Computed values

V_O defect in amorphous In-Al-Zn oxide, In/Al/Zn = 3/1/2; DD-PBE0 (remark: a learned potential made the glass; leaves out levels buried in the valence band; some of its traps are shallow in r2SCAN, and may ionise in a larger cell); std. dev. over sites of the occupied defect KS level, charge 0: 0.55 eV
missing oxygen atom in amorphous Sn-Zn oxide with an Sn-to-Zn atomic ratio of 1:2; HSE06 (remark: a learned potential made the glass; probably too shallow; leaves out levels buried in the valence band; some of its traps are shallow in r2SCAN, and may ionise in a larger cell); std. dev. over sites of the occupied defect KS level, charge 0: 0.35 eV
interstitial H in amorphous In-Ga-Sn-Zn oxide (In:Ga:Sn:Zn = 2:1:1:2); HSE06 (remark: a learned potential made the glass; not checked against measurements; leaves out levels buried in the valence band; some of its traps are shallow in r2SCAN, and may ionise in a larger cell); σ across sites of the filled Kohn–Sham defect level (charge -1), hydroxyl with a trapped electron pair: 0.50 eV
interstitial H in a non-crystalline In-W-Zn mixed oxide (In:W:Zn = 3:1:2 by moles of metal); HSE06 (remark: a learned potential made the glass; not checked against measurements; leaves out levels buried in the valence band); σ across sites of the filled Kohn–Sham defect level (charge -1), hydroxyl with a trapped electron pair: 0.35 eV
O vacancy holding one H in amorphous In-Sb oxide (In:Sb = 5:1); r2SCAN (remark: a learned potential made the glass; not checked against measurements; leaves out levels buried in the valence band; some of its traps are shallow in r2SCAN, and may ionise in a larger cell); std. dev. over sites of the occupied defect KS level, charge -1: 0.22 eV
O vacancy holding one H in amorphous In-W oxide (In:W = 5:1); r2SCAN (remark: a learned potential made the glass; not checked against measurements; leaves out levels buried in the valence band; some of its traps are shallow in r2SCAN, and may ionise in a larger cell); std. dev. over sites of the occupied defect KS level, charge -1: 0.34 eV
V_O defect in amorphous In-Hf-Zn oxide, In/Hf/Zn = 3/1/2; HSE06 (remark: a learned potential made the glass; probably too shallow; leaves out levels buried in the valence band; some of its traps are shallow in r2SCAN, and may ionise in a larger cell); std. dev. over sites of the occupied defect KS level, charge 0: 0.46 eV
hydrogen interstitial (H_i) in amorphous In-Sn oxide with In:Sn = 5:1; HSE06 (relaxed in HSE06) (remark: a learned potential made the glass; not checked against measurements; leaves out levels buried in the valence band; some of its traps are shallow in r2SCAN, and may ionise in a larger cell); σ across sites of the filled Kohn–Sham defect level (charge -1), hydroxyl with a trapped electron pair: 0.22 eV